First-principles data

With r2SCAN ΔSCF on r2SCAN+rVV10 geometries, we obtain for a surface Y atom (bonded to 5 O and F, and to Cl of the adsorbate; 1.4 Å below the adsorbate-free surface's top heavy atom; one of 2 alike) beside reacted MoO2Cl2 (split into ClMoO2 (on O and Y) and Cl (on Y)) on fluorinated bixbyite Y2O3(111), with 3.1 bridging F per nm² (coverage 0.52 per nm²) (remark: its lab check passed, but had no case like this; its calibration, in a metal, may not carry over; other products may be lower; less sure for a transition metal in a compound) a core-level Y 3d5/2 binding energy (from the vacuum level of the adsorbate-free surface, calibrated to one measured line) of 161.58 eV.